compound	symmetry	functional	calculated density [g/cc]	energy relative to the most stable decomposition products [meV atom⁻¹]	cohesive energy of the solid [eV atom⁻¹]
La4Bi2MgO4	I4/mmm	r²SCAN	7.55	40	5.70
TiZnCuKSe<sub>3</sub>S	P1	r²SCAN	3.63	43	3.76